Calculated properties

Q: What does r2SCAN give for AlGe$_3$MoN$_5$ (space group P1, No. 1)?
A: The formation enthalpy is -0.52 eV atom⁻¹.

Task: estimate the PBEsol result for Nb$_5$Sr$_7$O$_{18}$ (space group P2$_1$/c, No. 14).
Answer: G 71 GPa and modulus of elasticity 183 GPa